DFT results

Task: estimate the r²SCAN+rVV10 result for a free-standing Hf₀.₅Zr₀.₅O₂ slab (parent phase: monoclinic P21/c, orientation: (1̄11), cation layers: 5) (Hf/Zr alternating plane by plane, 1×2 in-plane cell, unpassivated) (remark: not checked against measurements).
Answer: spacing between cation layers 1 and 2 (counted from the surface, mean of both faces) 3.162 Å and spacing between cation layers 2 and 3 (counted from the surface, mean of both faces) 3.151 Å

Task: estimate the r²SCAN+rVV10 result for a t-HfO₂ (100) slab in vacuum (P42/nmc, 8 cation layers) (H₂O adsorbed on both surfaces at 5 per 37 Å² each, indexed to lattice parameters 3.6, 3.6 and 5.2 Å) (remark: not checked against measurements; it may have no barrier to the lower form; only metastable).
Answer: spacing between cation layers 1 and 2 (counted from the surface, mean of both faces) 1.595 Å, spacing between cation layers 2 and 3 (counted from the surface, mean of both faces) 1.907 Å, spacing between cation layers 3 and 4 (counted from the surface, mean of both faces) 1.752 Å and spacing between cation layers 4 and 5 (counted from the surface, mean of both faces) 1.805 Å